Calculations on the Au_i defect in β-trisilicon tetranitride (space group P63/m) (charge +1, atom: Au with 9 N at 2.37 to 2.86 Å and 3 Si at 2.74 Å, part of the defect) with HSE06 ΔSCF on r2SCAN geometries (remark: such values missed their lab check, which had only other elements; the frozen core may make Au's shifts too large) yield an Au 4f binding energy minus that of gold substituting for silicon in charge state -3 of 2.95 eV.
With PBEsol ΔSCF on r2SCAN geometries, we obtain for Au_Si–Sn_Si in elemental silicon-I (charge -1, atom: Au with 3 Si at 2.36 Å and 1 Sn at 2.64 Å, part of the defect) (remark: such values missed their lab check, which had only other elements; the reference defect: the ground state's spin is unsure; one k-point can split like atoms by about 0.3 eV; the frozen core may make Au's shifts too large; less sure, as charge may have moved towards the hole) an Au 4f binding energy minus that of gold substituting for silicon in charge state -1 of -0.15 eV.
With HSE06 ΔSCF on r2SCAN geometries, we obtain for the Au_Hf defect in monoclinic hafnium(IV) oxide (space group P21/c) (charge -1, atom: Au with 4 O at 1.96 to 2.03 Å, part of the defect) (remark: such values missed their lab check, which had only other elements; the frozen core may make Au's shifts too large) an Au 4f binding energy minus that of gold substituting for hafnium in charge state -3 of 3.15 eV.
With HSE06 ΔSCF on r2SCAN geometries, we obtain for interstitial Au in α-quartz SiO2 (space group P3221) (charge +1, atom: Au with 2 O at 2.07 Å, part of the defect) (remark: such values missed their lab check, which had only other elements; the frozen core may make Au's shifts too large) an Au 4f binding energy minus that of gold substituting for silicon in charge state -3 of 5.44 eV.